{"compound": "rock-salt SnSe", "space_group": "Fm-3m", "system": "(110) surface, 12.6 Å film", "method": "SCAN", "surface energy σ [J m⁻²]": 0.19}